Calculated properties

compound & symmetry & functional & result & experiment \\
\hline
NiPt & Cmm2 & r2SCAN & DOS at EF with SOC 1.00 per eV per atom; atomization energy per atom with SOC 4.92 eV per atom & - \\
Cu2NiPt2 & C2/m & r2SCAN & on-site magnetic moment m_Ni 0.86 Bohr magnetons; on-site magnetic moment m_Pt 0.18 Bohr magnetons & - \\
Al6IrSr & P4/mmm & r2SCAN & elastic shear modulus 48.5 GPa; E 122 GPa; Poisson's ratio 0.26; mass density 4.62 g/cm^3; B 83.7 GPa; universal anisotropy factor AU 0.04 & - \\
As4NiRu & P2/m & r2SCAN & absolute value of eQV_zz/h at the ruthenium nucleus 149 MHz; highest Ru NQR frequency 41.6 MHz & - \\
RbAuBr4 (rubidium tetrabromoaurate) & P21/c & r2SCAN+rVV10 & electron band mass 3.60 m_0 & - \\
Mg2HfAl5 & I4/mmm & r2SCAN & interband contribution to ε2 at 3 eV 25; interband contribution to ε2 at 5 eV 5.1 & - \\
AlRu5Si2Y2 & P4/mbm & r2SCAN & CIE L* 71; a* 0.00; CIELAB b* -4; CIELAB chroma C* 4 & - \\
AcMoO3 & Imma & HSE06 & computed VBM–CBM gap 2.9 eV & - \\
Nb2Ni3Pt3 & R32 & r2SCAN & DOS at EF with SOC 0.66 per eV per atom; atomization energy per atom with SOC 5.69 eV per atom & - \\
La2Pt4GaAl & P-3m1 & r2SCAN & absolute value of eQV_zz/h at the gallium nucleus 35.3 MHz; highest Ga NQR frequency 17.7 MHz; EFG Vzz (Al) 3.11 ×10²¹ V/m²; Al quadrupolar asymmetry parameter ηQ 0.00; absolute value of eQV_zz/h at the aluminum nucleus 11.0 MHz; highest Al NQR frequency 3.31 MHz & - \\
FrO6TeV & Imma & r2SCAN shifted to the HSE06 gap & refractive index n along [100] at λ = 589 nm 2.81; refractive index n along [010] at λ = 589 nm 2.36; n (E ∥ c, λ = 589 nm) 2.46 & - \\
ZnZr(SO4)3 & R3c & r2SCAN & avg. Bader charge (Zn) 1.56 e; avg. Bader charge (Zr) 2.82 e; avg. Bader charge (S) 4.15 e; avg. Bader charge (O) -1.40 e & - \\
Ba4Cu3O9Ti & Pm-3n & r2SCAN+U & mean Bader atomic volume of barium 22.1 Å^3; mean Bader atomic volume of copper 12.6 Å^3; mean Bader atomic volume of titanium 7.0 Å^3; mean Bader atomic volume of oxygen 12.5 Å^3 & - \\
Co2TiY2 & Immm & r2SCAN & maximum spin moment within an atomic sphere 1.02 Bohr magnetons & - \\
O12P4Sn & Pbcn & HSE06 & computed Eg (direct) 5.69 eV; computed band gap with SOC 5.69 eV; computed minimum vertical band gap in the presence of SOC 5.69 eV & - \\
AgMgZn2 & Pmmn & r2SCAN & CIE L* 89; a* -2; CIELAB b* -3; CIELAB chroma C* 4 & - \\
AlCaY2 & P4/mmm & r2SCAN & on-site magnetic moment m_Ca 0.11 Bohr magnetons; on-site magnetic moment m_Y 0.09 Bohr magnetons; on-site magnetic moment m_Al 0.06 Bohr magnetons & - \\
RbS4TlY2 & P-6m2 & r2SCAN+rVV10 & in-plane (ab) hole effective mass 1.9 m_0; effective hole mass along the crystallographic c axis 0.47 m_0 & - \\
LiSbPo2 & C2/c & r2SCAN+rVV10 & DOS at EF with SOC 0.17 per eV per atom & - \\
Sc2Ag & Pnma & r2SCAN & reflectivity for light of wavelength 450 nm 46 %; reflectivity for light of wavelength 550 nm 46 %; reflectivity for light of wavelength 633 nm 47 %; reflectivity for light of wavelength 650 nm 49 % & - \\
FeNi3 & C2/m & r2SCAN & net magnetic moment μ 1.3 μB/atom & FeNi3 (Cu3Au type, Pm-3m): saturation moment per atom 1.2 μB (0 K, ordered state) \\
AcGeIrO6 & P-31c & r2SCAN & E(VB) − E(VB−1) in the spin channel of the valence-band maximum 0.39 eV & - \\
H3O9P3Sc2 & P63/m & r2SCAN & B/G 1.37; longitudinal wave speed cL 4.08 km s⁻¹; transverse sound velocity 2.48 km s⁻¹; Debye-averaged speed of sound 2.74 km s⁻¹; θD 340 K; lower limit of lattice thermal conductivity 0.87 W/(m·K) & - \\
Ag2Ba2Rh & C2/m & r2SCAN & interband contribution to ε2 at 3 eV 10; interband contribution to ε2 at 5 eV 3.5 & - \\